r2SCAN run on Au2Ir3La6 in C2/m, No. 12 finished: colour CIELAB (L*) = 71, colour CIELAB (a*) = 14, colour CIELAB (b*) = 9, colour CIELAB (C*) = 16
r2SCAN run on Fe4NbZr in F-43m, No. 216 finished: colour CIELAB (L*) = 81, colour CIELAB (a*) = -1, colour CIELAB (b*) = 3, colour CIELAB (C*) = 3
r2SCAN run on Y3Ru2Ge7 in Cmmm finished: colour CIELAB (L*) = 77, colour CIELAB (a*) = 0.00, colour CIELAB (b*) = 0.00, colour CIELAB (C*) = 0.00
r2SCAN run on InSr in I4/mmm, No. 139 finished: colour CIELAB (L*) = 81, colour CIELAB (a*) = 0.00, colour CIELAB (b*) = 5, colour CIELAB (C*) = 5
r²SCAN+rVV10 run on Bi4HfZr in I422, No. 97 finished: colour CIELAB (L*) = 80, colour CIELAB (a*) = 0.00, colour CIELAB (b*) = 2, colour CIELAB (C*) = 2
r2SCAN run on EuGe3Pt in I4mm, No. 107 finished: colour CIELAB (L*) = 77, colour CIELAB (a*) = 3, colour CIELAB (b*) = 1, colour CIELAB (C*) = 3
r2SCAN run on SiSnSr in C2/m, No. 12 finished: colour CIELAB (L*) = 74, colour CIELAB (a*) = -2, colour CIELAB (b*) = -2, colour CIELAB (C*) = 3
r2SCAN run on B4CaNi4 in P42/n, No. 86 finished: colour CIELAB (L*) = 75, colour CIELAB (a*) = 1, colour CIELAB (b*) = 1, colour CIELAB (C*) = 2
r2SCAN run on Cu2PdZn6 in P-62m, No. 189 finished: colour CIELAB (L*) = 83, colour CIELAB (a*) = 10, colour CIELAB (b*) = 2, colour CIELAB (C*) = 10
r2SCAN run on half-Heusler InLiSn in F-43m, No. 216 finished: colour CIELAB (L*) = 76, colour CIELAB (a*) = 2, colour CIELAB (b*) = -5, colour CIELAB (C*) = 5
r2SCAN run on molybdenum diarsenide in C2/m, No. 12 finished: colour CIELAB (L*) = 74, colour CIELAB (a*) = 2, colour CIELAB (b*) = -3, colour CIELAB (C*) = 4
r²SCAN+rVV10 run on La2SnAs in Cmcm finished: colour CIELAB (L*) = 69, colour CIELAB (a*) = 0.00, colour CIELAB (b*) = 1, colour CIELAB (C*) = 1